compound & symmetry & system & theory & density of states within about 0.2 eV of the Fermi energy [states/eV per atom] & strain-induced change in total energy [meV/atom] & average of the two in-plane principal stresses (tension taken as positive) [GPa] \\
\hline
Sc3ZnAl2 & P4/mmm & +1.5% biaxial strain in the (110) plane & DFT-HSE06 & 0.407 & 4.993 & 2.755 \\